Calculated properties

DFT-HSE06 run on Ga replacing Si near the interface of Si₃N₄ on the polar GaN surfaces, interface 1 between GaN (Ga face, (0001)) and amorphous Si₃N₄, 1.7 Å into the Si₃N₄, 4 N nearest neighbours (remark: one site in one model; shallow levels aren't counted) finished: preferred charge state in the p-type limit (Fermi level at the GaN VBM) = 1 e, stable charge state for the Fermi level at the GaN conduction band minimum = -1 e